Relaxed structures from a DFT study of interstitial O near the interface of HfO2/SiO2 on Si(001)

They can include metastable forms and reference structures, such as a clean host or a free molecule. Learned potentials proposed many of the starting structures, and made any amorphous part.

A periodic cell (H4Hf33O131Si122, charge -2), relaxed in r2SCAN:
290
Lattice="10.8885 0 0 0 10.8885 0 1.0762 -0.3654 37.9438" pbc="T T T"
O 2.852 2.718 0.169
O 8.309 8.105 0.204
Si 9.46 9.253 0.235
Si 4.032 3.844 0.28
Si 1.999 7.03 0.344
Si 1.588 1.719 0.419
Si 4.1 9.376 0.405
Si 7.508 1.781 0.543
Si 7.193 6.957 0.479
Si 9.181 3.565 0.592
Si 0.24 8.132 1.518
Si 2.824 0.037 1.607
Si 5.676 2.766 1.639
Si 8.486 0.007 1.695
Si 3.022 5.455 1.705
Si 5.628 8.183 1.731
Si 8.303 5.371 1.782
Si 0.095 2.753 1.851
Si 4.271 1.365 2.964
Si 9.781 6.783 2.979
Si 1.523 9.514 2.984
Si 7.032 9.564 3.03
Si 1.557 4.15 3.06
Si 6.923 4.09 3.147
Si 4.334 6.794 3.116
Si 9.775 1.281 3.184
Si 5.627 0.015 4.373
Si 2.924 2.727 4.363
Si 8.342 2.693 4.433
Si 0.208 5.48 4.429
Si 2.905 8.178 4.377
Si 8.4 8.155 4.353
Si 5.638 5.455 4.52
Si 0.251 10.822 4.479
Si 1.6 1.36 5.775
Si 6.974 1.351 5.776
Si 4.244 4.071 5.791
Si 9.727 4.081 5.765
Si 1.56 6.835 5.774
Si 7.052 6.825 5.79
Si 4.279 9.532 5.753
Si 9.728 9.486 5.784
Si 2.944 0.008 7.15
Si 8.356 -0.016 7.106
Si 0.208 2.716 7.122
Si 5.629 2.721 7.13
Si 2.902 5.461 7.126
Si 5.656 8.179 7.128
Si 8.384 5.439 7.153
Si 11.085 8.149 7.156
Si 4.304 1.371 8.515
Si 9.708 1.351 8.47
Si 1.552 4.105 8.485
Si 6.99 4.074 8.493
Si 4.289 6.797 8.486
Si 9.733 6.798 8.53
Si 1.562 9.518 8.492
Si 7.021 9.533 8.498
Si 11.048 -0.031 9.824
Si 8.338 2.697 9.849
Si 2.948 2.779 9.832
Si 2.944 8.168 9.849
Si 5.686 0.016 9.857
Si 5.642 5.436 9.863
Si 11.085 5.432 9.879
Si 8.355 8.16 9.879
Si 1.552 1.375 11.065
Si 9.668 4.079 11.197
Si 1.577 6.806 11.21
Si 6.98 6.8 11.237
Si 4.349 9.527 11.186
Si 7.011 1.351 11.283
Si 4.31 4.096 11.277
Si 9.696 9.524 11.262
Si 2.964 0.081 12.385
Si 11.05 2.651 12.426
Si 8.322 5.438 12.601
Si 2.955 5.507 12.608
Si 5.666 8.178 12.634
Si 11.107 8.163 12.57
Si 8.311 -0.052 12.688
Si 5.667 2.718 12.669
Si 1.524 4.024 13.712
Si 1.67 9.604 13.721
Si 4.266 1.292 13.933
Si 9.767 1.317 13.906
Si 9.733 6.809 13.93
Si 6.989 4.096 14.071
Si 4.231 6.926 14.051
Si 6.989 9.476 14.162
Si 0.527 0.164 15.132
Si 2.607 2.492 15.078
Si 10.935 5.172 15.073
Si 8.72 2.927 15.22
Si 3.257 8.784 15.236
Si 5.817 5.773 15.326
Si 5.085 10.394 15.264
Si 8.244 7.842 15.463
O 1.541 1.364 15.596
O 9.838 4.066 15.636
O 7.067 6.747 15.698
H 0.855 5.792 16.142
O 3.058 3.305 16.399
O 11.103 10.196 16.48
H 5.373 -0.037 16.65
O 8.246 2.128 16.559
O 2.399 8.684 16.634
O 5.061 5.515 16.735
O 8.899 8.078 16.935
Si 1.21 9.376 17.515
O 6.558 3.682 17.613
O 10.076 5.919 17.941
Si 7.884 2.818 18.007
Si 2.63 3.399 17.97
O 1.119 4.013 18.078
Si 5.37 4.69 18.1
Si 9.768 7.49 18.205
O 11.192 8.25 18.208
O 9.291 3.513 18.439
O 2.71 1.922 18.595
O 3.899 4.191 18.605
O 1.736 10.404 18.618
Si 10.549 4.534 18.668
O 7.343 1.822 19.115
O 4.081 8.946 19.062
O 6.042 5.47 19.315
Si 2.084 0.782 19.539
O 8.977 7.69 19.602
O 6.526 10.408 19.954
O 0.701 1.392 20.112
O 10.753 4.782 20.227
O 9.118 0.471 20.329
Si 7.492 0.737 20.32
Hf 4.704 9.771 20.511
O 3.133 0.425 20.757
Si 6.449 5.121 20.854
O 7.897 4.431 21.015
Si 10.355 1.134 21.105
Si 9.156 8.053 21.192
O 10.436 8.938 21.411
O 5.332 4.082 21.473
O 3.389 5.843 21.622
O 6.366 6.525 21.586
O 7.119 1.329 21.765
Hf 9.702 4.568 21.862
O 10.032 2.505 21.969
O 1.684 7.84 22.023
O 4.272 8.396 22.043
O 7.893 8.705 21.985
O 9.286 6.635 22.118
O 2.912 3.18 22.157
Si 3.945 4.421 22.197
Si 3.113 7.267 22.331
O 10.848 0.281 22.386
O 4.94 -0.091 22.668
Hf 3.244 1.157 22.926
Hf 0.67 9.254 23.026
O 11.386 4.946 23.121
Hf 7.372 7.147 23.164
O 2.477 10.104 23.323
Hf 6.467 0.987 23.597
O 1.535 1.901 23.699
O 4.904 2.245 23.802
O 3.84 4.71 23.836
O 6.65 5.247 23.91
Hf 10.385 1.61 23.981
O 9.055 4.601 23.989
O 3.306 7.248 24.018
Hf 4.417 9.304 24.03
O 8.355 1.978 24.087
Hf 1.848 3.898 24.17
O 5.796 7.756 24.237
O 11.428 7.852 24.55
Hf 10.347 6.043 24.692
O 10.616 -0.222 24.763
O 8.677 7.4 24.8
O 6.227 10.199 24.793
Hf 7.531 3.69 24.961
Hf 5.062 5.986 24.984
O 3.67 0.526 25.113
O 11.019 3.128 25.289
O 1.315 5.536 25.497
O 6.549 1.686 25.68
O 2.706 3.094 25.93
O 5.613 4.133 25.898
Hf 2.1 7.375 25.894
O 3.626 8.857 25.927
Hf 4.575 2.329 25.991
O 3.718 6.093 26.503
O 6.627 6.339 26.452
O 8.561 9.74 26.521
O 9.748 6.018 26.621
Hf 6.766 -0.23 26.707
Hf 10.463 10.454 26.749
Hf 8.253 7.57 26.766
O 1.192 9.133 26.845
O 1.422 0.817 26.902
O 7.974 3.766 26.913
Hf 2.984 10.504 26.856
O 9.897 1.491 27.015
Hf 0.925 2.756 27.124
O 4.735 0.692 27.418
O 6.398 8.848 27.577
Hf 6.45 4.859 27.852
O 1.849 6.949 28.042
O 4.97 3.29 28.129
O 9.894 7.939 28.082
O 7.312 1.026 28.239
O 10.372 3.917 28.23
Hf 8.836 2.504 28.346
O 2.252 3.815 28.336
Hf 3.23 5.581 28.44
O 7.976 6.092 28.596
Hf 9.905 5.861 28.738
O 2.738 9.691 28.829
O 5.135 6.296 28.875
Hf 11.651 8.54 28.947
O 10.571 10.361 28.884
Hf 5.622 1.703 29.23
O 0.913 1.887 29.397
O 7.227 3.411 29.417
Hf 5.705 8.273 29.364
O 5.369 10.434 29.771
O 3.697 1.466 29.914
O 11.048 6.943 30.13
Hf 2.366 2.967 30.193
O 9.25 1.892 30.278
O 2.922 5.11 30.381
O 7.318 8.178 30.364
Hf 3.51 10.32 30.503
Hf 10.862 0.515 30.569
O 9.496 4.646 30.779
O 4.323 8.409 30.872
O 0.932 9.37 30.876
O 5.815 2.472 31.26
Hf 7.893 3.23 31.363
O 1.928 0.842 31.641
O 1.046 3.7 31.647
Si 7.678 8.405 31.917
Si 10.556 4.491 31.97
O 3.478 3.369 32.094
O 7.054 4.917 32.085
Hf 11.141 7.86 32.091
O 9.144 7.859 32.189
O 9.863 0.09 32.286
O 2.357 7.206 32.275
O 7.436 9.955 32.297
Hf 2.484 5.178 32.428
Si 4.807 2.586 32.529
O 7.794 1.713 32.648
O 11.203 5.81 32.633
O 3.212 9.828 32.721
O 6.483 7.59 32.765
Si 8.387 0.244 32.908
O 4.71 5.936 32.949
Hf 4.037 7.94 32.925
Si 2.736 0.462 33.011
O 4.238 1.126 32.974
O 9.782 3.567 33.099
Si 6.357 5.934 33.085
O 5.42 3.317 33.864
O 11.179 8.7 33.917
O 1.913 0.753 34.344
O 2.421 5.18 34.411
O 8.233 0.05 34.541
O 7.169 5.829 34.509
Si 9.978 3.422 34.74
O 3.406 7.608 34.816
O 11.498 2.867 35.115
O 8.788 2.491 35.288
O 9.618 4.891 35.313
O 9.247 7.447 35.253
Si 10.748 8.117 35.337
O 3.471 2.528 35.376
Si 5.096 2.789 35.377
Si 2.434 6.44 35.413
Si 7.797 1.227 35.549
O 6.186 1.567 35.545
Si 1.944 1.935 35.454
Si 8.468 6.043 35.464
O 11.816 6.97 35.74
O 5.425 3.796 36.629
O 10.79 9.205 36.591
O 1.85 1.244 36.928
O 2.863 5.871 36.89
O 7.841 5.987 36.972
O 8.139 0.752 37.056
H 5.826 9.586 37.142
H 10.764 3.636 37.222
O 4.094 7.875 37.879

A periodic cell (H4Hf33O131Si122, charge -2), relaxed in r2SCAN:
290
Lattice="10.8885 0 0 0 10.8885 0 1.0762 -0.3654 37.9438" pbc="T T T"
O 2.875 2.73 0.171
O 8.335 8.116 0.209
Si 9.48 9.271 0.239
Si 4.052 3.859 0.281
Si 2.02 7.048 0.347
Si 1.608 1.735 0.42
Si 4.125 9.39 0.41
Si 7.528 1.798 0.548
Si 7.213 6.975 0.483
Si 9.202 3.579 0.597
Si 0.262 8.149 1.522
Si 2.846 0.051 1.608
Si 5.697 2.783 1.644
Si 8.506 0.022 1.697
Si 3.043 5.469 1.706
Si 5.652 8.198 1.739
Si 8.323 5.385 1.785
Si 0.117 2.766 1.855
Si 4.295 1.377 2.967
Si 9.806 6.795 2.981
Si 1.549 9.525 2.988
Si 7.058 9.576 3.035
Si 1.582 4.161 3.062
Si 4.358 6.804 3.119
Si 9.8 1.291 3.187
Si 6.948 4.101 3.152
Si 5.651 0.025 4.376
Si 2.949 2.737 4.366
Si 8.368 2.702 4.436
Si 0.233 5.49 4.431
Si 2.931 8.186 4.38
Si 8.426 8.165 4.356
Si 5.663 5.465 4.524
Si 0.276 10.832 4.483
Si 1.628 1.368 5.778
Si 7.002 1.358 5.779
Si 4.271 4.077 5.795
Si 9.756 4.087 5.768
Si 1.588 6.84 5.777
Si 7.08 6.833 5.794
Si 4.307 9.539 5.757
Si 9.756 9.492 5.788
Si 8.383 -0.012 7.111
Si 0.236 2.722 7.126
Si 5.656 2.725 7.133
Si 2.93 5.466 7.131
Si 5.684 8.185 7.132
Si 2.972 0.014 7.152
Si 8.413 5.444 7.155
Si 0.225 8.153 7.158
Si 4.337 1.373 8.52
Si 9.739 1.353 8.473
Si 1.584 4.106 8.491
Si 7.02 4.077 8.493
Si 4.319 6.801 8.489
Si 9.765 6.798 8.534
Si 1.592 9.521 8.491
Si 7.051 9.536 8.505
Si 11.08 -0.032 9.826
Si 8.366 2.699 9.847
Si 2.982 2.777 9.838
Si 5.715 0.017 9.866
Si 5.672 5.438 9.864
Si 11.118 5.433 9.885
Si 2.974 8.175 9.851
Si 8.388 8.159 9.882
Si 1.59 1.366 11.069
Si 9.698 4.074 11.195
Si 1.613 6.811 11.213
Si 7.012 6.797 11.238
Si 4.376 9.527 11.198
Si 7.046 1.351 11.286
Si 4.346 4.096 11.281
Si 9.732 9.52 11.265
Si 2.993 0.077 12.409
Si 11.082 2.641 12.418
Si 8.355 5.432 12.599
Si 2.995 5.514 12.608
Si 5.697 8.171 12.637
Si 11.142 8.159 12.58
Si 8.348 -0.056 12.686
Si 5.706 2.719 12.674
Si 1.55 4.03 13.686
Si 1.708 9.586 13.751
Si 4.305 1.3 13.946
Si 9.815 1.298 13.905
Si 9.761 6.8 13.929
Si 7.034 4.091 14.077
Si 4.281 6.913 14.067
Si 7.021 9.474 14.155
Si 2.637 2.517 15.059
Si 10.966 5.161 15.068
Si 0.578 0.161 15.157
Si 8.766 2.906 15.21
Si 5.868 5.759 15.349
Si 3.316 8.771 15.251
Si 5.129 10.396 15.267
Si 8.272 7.845 15.452
O 1.58 1.381 15.571
O 9.884 4.042 15.642
O 7.113 6.74 15.723
H 0.896 5.781 16.13
O 3.024 3.359 16.382
O 8.29 2.07 16.526
O 11.211 10.241 16.551
H 5.42 -0.051 16.657
O 5.115 5.462 16.746
O 2.502 8.678 16.683
O 8.96 8.127 16.904
O 6.42 3.448 17.516
Si 1.3 9.373 17.553
Si 2.572 3.398 17.949
O 10.06 5.927 17.891
Si 7.818 2.721 17.958
O 1.047 3.996 18.059
Si 5.35 4.56 18.073
Si 9.81 7.505 18.163
O 11.251 8.237 18.2
O 9.151 3.557 18.41
O 2.63 1.903 18.523
O 3.847 4.181 18.599
Si 10.465 4.518 18.615
O 1.932 10.296 18.703
O 7.369 1.685 19.072
O 5.259 7.824 19.066
O 6.183 5.147 19.299
Si 2.013 0.807 19.532
O 9.03 7.714 19.568
O 11.393 1.327 19.856
O 6.604 10.232 20.01
O 10.655 4.768 20.18
Si 7.462 0.637 20.321
O 9.075 0.366 20.437
Hf 5.803 8.474 20.631
O 2.84 0.668 20.888
Si 6.384 4.983 20.883
Si 10.355 1.089 21.057
Si 9.134 7.997 21.176
O 7.825 4.378 21.257
O 5.208 4.027 21.485
O 6.282 6.473 21.5
O 10.283 8.981 21.572
O 7.062 1.325 21.721
O 3.317 5.836 21.659
O 7.713 8.44 21.839
O 10.057 2.469 21.926
Hf 9.724 4.51 21.861
O 9.327 6.592 22.048
O 4.217 8.351 22.003
O 1.595 7.804 22.071
O 2.761 3.225 22.217
Si 3.845 4.41 22.236
O 11.002 0.314 22.325
Si 3.046 7.268 22.357
O 4.928 -0.126 22.698
Hf 3.181 1.061 22.807
Hf 0.654 9.271 23.084
O 11.294 4.885 23.165
Hf 7.506 6.736 23.233
O 2.489 10.037 23.377
Hf 6.42 0.974 23.538
O 4.849 2.234 23.727
O 1.554 1.852 23.802
O 6.448 5.073 23.838
O 3.78 4.693 23.882
Hf 10.412 1.588 23.951
O 8.848 4.908 23.954
O 3.305 7.25 24.037
Hf 4.471 9.262 24.005
O 8.392 2.077 24.054
O 5.868 7.648 24.093
Hf 1.818 3.856 24.191
O 11.43 7.87 24.616
Hf 10.391 6.081 24.72
O 10.577 10.643 24.734
O 8.686 7.492 24.763
O 6.261 10.181 24.787
Hf 7.498 3.678 24.994
Hf 5.023 5.993 24.985
O 3.695 0.487 25.126
O 10.946 3.144 25.283
O 1.33 5.547 25.497
O 6.54 1.709 25.598
Hf 4.511 2.311 25.799
Hf 2.138 7.387 25.948
O 3.681 8.856 25.946
O 2.666 3.099 25.959
O 5.583 4.109 25.976
O 6.662 6.343 26.377
O 3.731 6.097 26.515
O 8.564 9.802 26.532
O 9.723 6.037 26.603
Hf 6.779 -0.181 26.685
Hf 8.257 7.627 26.74
O 1.242 9.16 26.849
Hf 3.004 10.527 26.849
Hf 10.489 10.46 26.76
O 1.413 0.822 26.874
O 7.961 3.791 26.923
O 9.891 1.488 27.042
Hf 0.893 2.764 27.139
O 4.684 0.895 27.406
O 6.411 8.897 27.545
Hf 6.461 4.94 27.884
O 9.945 7.978 28.013
O 1.906 6.956 28.061
O 7.247 1.125 28.205
O 10.342 3.946 28.222
O 2.173 3.859 28.347
Hf 8.824 2.524 28.355
O 4.859 3.647 28.437
Hf 3.319 5.536 28.463
O 7.988 6.182 28.579
Hf 9.912 5.899 28.716
O 2.761 9.729 28.838
O 5.174 6.42 28.863
Hf 11.698 8.55 28.943
O 10.593 10.368 28.878
Hf 5.564 1.857 29.197
O 0.905 1.905 29.388
O 7.245 3.473 29.416
Hf 5.72 8.372 29.36
O 5.362 10.514 29.726
O 3.686 1.523 29.927
O 11.03 6.98 30.116
Hf 2.348 3.014 30.189
O 9.24 1.902 30.276
O 2.901 5.164 30.39
O 7.337 8.256 30.354
Hf 3.529 10.375 30.508
Hf 10.867 0.528 30.565
O 9.499 4.671 30.78
O 4.36 8.484 30.894
O 0.946 9.393 30.872
O 5.829 2.5 31.262
Hf 7.897 3.256 31.368
O 1.916 0.873 31.642
O 1.046 3.728 31.658
Si 7.684 8.447 31.914
Si 10.558 4.525 31.973
O 3.489 3.416 32.082
O 7.058 4.942 32.09
Hf 11.143 7.895 32.09
O 9.148 7.897 32.188
O 9.866 0.105 32.28
O 2.366 7.244 32.272
O 7.432 9.99 32.318
Hf 2.489 5.216 32.432
Si 4.809 2.622 32.522
O 11.208 5.848 32.626
O 7.811 1.747 32.662
O 3.205 9.864 32.733
O 6.493 7.618 32.752
Si 8.397 0.274 32.915
Hf 4.042 7.981 32.928
Si 2.727 0.497 33.011
O 4.228 1.163 32.958
O 4.716 5.973 32.954
O 9.787 3.605 33.107
Si 6.363 5.968 33.084
O 5.424 3.343 33.862
O 11.186 8.728 33.918
O 1.91 0.791 34.347
O 2.423 5.213 34.416
O 8.258 0.082 34.549
O 7.176 5.866 34.509
Si 9.986 3.457 34.747
O 3.412 7.642 34.821
O 11.507 2.903 35.124
O 8.798 2.525 35.3
O 9.627 4.926 35.319
O 9.254 7.48 35.258
Si 10.757 8.147 35.34
O 3.481 2.556 35.379
Si 5.107 2.814 35.375
Si 2.442 6.473 35.417
O 6.199 1.592 35.541
Si 1.952 1.969 35.459
Si 8.474 6.076 35.466
Si 7.811 1.257 35.553
O 11.824 7.001 35.748
O 5.44 3.816 36.63
O 10.8 9.234 36.595
O 1.864 1.271 36.931
O 2.873 5.897 36.892
O 7.849 6.015 36.975
O 8.149 0.778 37.06
H 5.855 9.599 37.149
H 10.784 3.653 37.227
O 4.122 7.888 37.884

A periodic cell (H4Hf33O131Si122), relaxed in r2SCAN:
290
Lattice="10.8885 0 0 0 10.8885 0 1.0762 -0.3654 37.9438" pbc="T T T"
O 2.861 2.731 0.125
O 8.326 8.114 0.18
Si 9.469 9.271 0.249
Si 4.04 3.857 0.272
Si 1.598 1.736 0.405
Si 2.012 7.051 0.362
Si 4.112 9.389 0.401
Si 7.208 6.974 0.483
Si 7.52 1.802 0.553
Si 9.191 3.583 0.589
Si 0.252 8.152 1.528
Si 2.837 0.055 1.598
Si 5.684 2.786 1.638
Si 8.495 0.025 1.7
Si 3.039 5.467 1.706
Si 5.643 8.2 1.729
Si 0.111 2.771 1.841
Si 8.319 5.389 1.783
Si 4.282 1.382 2.962
Si 9.796 6.799 2.984
Si 1.541 9.535 2.985
Si 7.045 9.578 3.033
Si 6.938 4.107 3.146
Si 1.572 4.163 3.058
Si 4.353 6.809 3.115
Si 9.795 1.3 3.18
Si 5.641 0.033 4.371
Si 2.941 2.744 4.363
Si 8.361 2.711 4.428
Si 0.227 5.496 4.428
Si 2.924 8.195 4.374
Si 8.416 8.172 4.356
Si 5.658 5.473 4.521
Si 0.269 10.843 4.481
Si 1.62 1.378 5.777
Si 6.994 1.368 5.772
Si 4.264 4.087 5.79
Si 9.746 4.097 5.764
Si 7.071 6.842 5.793
Si 1.581 6.852 5.772
Si 4.298 9.548 5.752
Si 9.748 9.504 5.784
Si 2.965 0.024 7.15
Si 8.376 0.003 7.105
Si 0.228 2.735 7.123
Si 5.65 2.737 7.128
Si 2.924 5.479 7.126
Si 5.676 8.197 7.128
Si 8.407 5.456 7.153
Si 0.219 8.166 7.154
Si 4.329 1.387 8.515
Si 9.731 1.368 8.469
Si 1.576 4.122 8.485
Si 7.013 4.089 8.49
Si 4.309 6.815 8.485
Si 9.758 6.814 8.529
Si 1.584 9.535 8.491
Si 7.042 9.552 8.498
Si 11.072 -0.014 9.823
Si 8.362 2.715 9.846
Si 2.971 2.792 9.831
Si 5.709 0.034 9.862
Si 5.665 5.453 9.857
Si 11.112 5.451 9.879
Si 2.966 8.188 9.851
Si 8.383 8.182 9.874
Si 1.579 1.387 11.067
Si 9.697 4.093 11.193
Si 1.6 6.828 11.214
Si 7.006 6.821 11.224
Si 4.37 9.545 11.193
Si 7.042 1.367 11.284
Si 4.334 4.112 11.27
Si 9.722 9.543 11.264
Si 2.985 0.095 12.399
Si 11.078 2.664 12.426
Si 2.982 5.523 12.602
Si 8.355 5.466 12.583
Si 5.697 8.193 12.63
Si 11.128 8.182 12.578
Si 8.345 -0.032 12.693
Si 5.694 2.737 12.66
Si 1.546 4.046 13.707
Si 1.688 9.617 13.745
Si 4.295 1.319 13.933
Si 9.804 1.332 13.921
Si 9.754 6.823 13.937
Si 7.028 4.124 14.042
Si 4.268 6.932 14.044
Si 7.02 9.491 14.159
Si 2.638 2.524 15.068
Si 10.96 5.188 15.074
Si 0.574 0.192 15.162
Si 8.752 2.968 15.194
Si 3.295 8.785 15.226
Si 5.112 10.409 15.245
Si 5.862 5.782 15.311
Si 8.262 7.855 15.467
O 1.582 1.398 15.618
O 9.867 4.088 15.681
O 7.081 6.771 15.764
H 0.87 5.809 16.154
O 3.069 3.351 16.401
O 8.223 2.178 16.528
H 5.386 -0.044 16.645
O 11.202 10.248 16.554
O 5.107 5.456 16.719
O 2.502 8.67 16.689
O 8.926 8.107 16.958
Si 1.294 9.378 17.536
O 6.5 3.59 17.809
Si 7.876 2.755 18
Si 2.618 3.401 17.955
O 10.066 5.93 17.977
O 1.093 3.99 18.092
Si 5.335 4.675 18.106
Si 9.809 7.516 18.197
O 11.24 8.265 18.233
O 9.238 3.507 18.501
O 2.727 1.916 18.563
O 3.856 4.227 18.631
Si 10.525 4.517 18.647
O 1.952 10.301 18.686
O 7.435 1.596 19.012
O 5.991 5.565 19.287
Si 2.099 0.789 19.518
O 9.034 7.731 19.635
O 0.62 1.36 19.906
O 6.764 10.109 19.948
O 10.728 4.77 20.222
Si 7.584 0.591 20.252
O 9.184 0.334 20.403
O 4.142 8.372 20.442
Si 6.37 5.215 20.817
O 2.954 0.589 20.87
Si 10.436 1.088 21.054
O 7.816 4.57 21.129
Si 9.202 8.006 21.229
Hf 5.971 8.861 21.215
O 5.258 4.177 21.43
O 6.334 6.683 21.522
O 10.342 9.008 21.594
O 7.108 1.188 21.669
O 3.134 5.684 21.663
Hf 9.72 4.496 21.831
O 10.049 2.449 21.923
O 4.059 8.121 21.91
O 7.849 8.551 22.024
O 9.351 6.603 22.105
O 2.842 3.1 22.177
Si 3.863 4.333 22.191
O 1.441 7.653 22.169
O 11.076 0.313 22.331
Si 2.861 7.071 22.408
O 5.308 10.275 22.559
Hf 3.143 1.011 22.782
Hf 0.657 9.258 23.141
O 11.295 4.821 23.157
Hf 7.558 6.662 23.303
O 2.566 9.928 23.292
Hf 6.563 0.835 23.534
O 4.892 1.949 23.587
O 1.597 1.798 23.772
O 3.826 4.593 23.846
O 6.461 5.021 23.82
O 8.851 4.868 23.949
Hf 10.428 1.55 23.957
O 8.396 1.981 24.012
O 3.312 7.201 24.024
O 5.837 7.619 24.052
Hf 1.832 3.813 24.189
Hf 4.429 9.214 24.173
Hf 10.409 6.045 24.726
O 11.44 7.842 24.681
O 10.61 10.6 24.725
O 8.696 7.459 24.785
O 6.219 10.136 24.882
Hf 7.497 3.611 25.001
Hf 5.029 5.917 24.984
O 3.721 0.309 25.067
O 10.987 3.071 25.266
O 6.569 1.659 25.545
O 1.357 5.483 25.472
Hf 4.534 2.197 25.72
O 2.711 3.011 25.915
O 5.577 4.004 25.924
Hf 2.128 7.31 26.027
O 3.694 8.76 26.047
O 6.675 6.274 26.331
O 3.738 6.019 26.503
O 8.589 9.773 26.523
O 9.768 6.001 26.603
Hf 6.811 -0.235 26.757
O 1.444 0.772 26.845
Hf 8.278 7.586 26.778
Hf 10.507 10.419 26.79
O 7.981 3.756 26.9
O 1.266 9.122 26.88
Hf 3.004 10.471 26.922
O 9.913 1.451 27.037
Hf 0.927 2.713 27.167
O 4.677 0.893 27.356
O 6.473 8.826 27.555
Hf 6.498 4.915 27.891
O 9.957 7.946 28.018
O 1.927 6.901 28.078
O 7.254 1.133 28.194
O 10.375 3.916 28.199
O 2.224 3.794 28.325
Hf 8.863 2.498 28.376
O 4.89 3.673 28.453
Hf 3.37 5.47 28.495
O 8.008 6.171 28.549
Hf 9.94 5.858 28.747
O 5.21 6.392 28.847
O 2.757 9.722 28.877
O 10.602 10.336 28.872
Hf 11.702 8.514 28.982
Hf 5.583 1.881 29.205
O 0.912 1.867 29.343
O 7.284 3.47 29.402
Hf 5.752 8.332 29.387
O 5.398 10.493 29.664
O 3.713 1.511 29.896
O 11.05 6.937 30.113
Hf 2.341 2.972 30.204
O 9.265 1.883 30.27
O 2.895 5.113 30.382
O 7.367 8.207 30.366
Hf 3.597 10.369 30.528
Hf 10.883 0.492 30.585
O 9.522 4.667 30.737
O 4.394 8.476 30.889
O 0.897 9.364 30.887
O 5.835 2.506 31.235
Hf 7.913 3.247 31.394
O 1.927 0.86 31.604
O 1.039 3.69 31.652
Si 7.695 8.406 31.936
Si 10.56 4.506 31.956
O 3.486 3.381 32.073
O 7.057 4.93 32.073
Hf 11.148 7.868 32.141
O 9.156 7.844 32.2
O 9.865 0.096 32.275
O 2.38 7.213 32.254
O 7.446 9.954 32.309
Si 4.816 2.598 32.511
Hf 2.499 5.186 32.461
O 7.791 1.708 32.623
O 11.22 5.816 32.621
O 3.19 9.837 32.697
O 6.485 7.591 32.754
Si 8.391 0.248 32.919
O 4.243 1.112 32.875
O 4.709 5.944 32.944
Si 2.727 0.475 32.992
Hf 4.041 7.953 32.957
O 9.742 3.594 33.06
Si 6.36 5.939 33.092
O 5.43 3.311 33.843
O 11.182 8.722 33.927
O 1.909 0.779 34.314
O 2.421 5.202 34.421
O 8.246 0.068 34.542
O 7.172 5.837 34.504
Si 9.966 3.441 34.722
O 3.398 7.621 34.813
O 11.492 2.884 35.061
O 8.77 2.514 35.249
O 9.243 7.469 35.236
O 3.472 2.542 35.321
O 9.624 4.916 35.274
Si 1.941 1.96 35.438
Si 5.1 2.797 35.372
Si 2.426 6.457 35.44
Si 10.74 8.141 35.359
O 6.183 1.568 35.522
Si 8.472 6.062 35.468
Si 7.797 1.243 35.556
O 11.807 6.983 35.728
O 5.432 3.81 36.609
O 10.798 9.229 36.594
O 1.853 1.273 36.904
O 2.86 5.891 36.902
O 7.855 5.996 36.969
O 8.151 0.784 37.054
H 5.838 9.594 37.133
H 10.753 3.642 37.204
O 4.107 7.887 37.867
